Computed values

With ωB97X-D3(BJ), we obtain for gaseous SiMe2(SiH3)⁻ (singlet, anion of: dimethyl(silyl)silicon) a Hirshfeld atomic charge of central Si of -0.21 e, a net Hirshfeld charge of each methyl (CH3) ligand of -0.24 e and a Hirshfeld charge of the silyl group of -0.31 e.
Calculations on gaseous SiMe2(OSiMe3)⁻ (singlet, anion of: dimethyl(trimethylsiloxo)silicon) with ωB97X-D3(BJ) yield a Hirshfeld atomic charge of central Si of -0.05 e, a net Hirshfeld charge of each methyl (CH3) ligand of -0.26 e and a Hirshfeld charge on the trimethylsiloxo ligand of -0.43 e.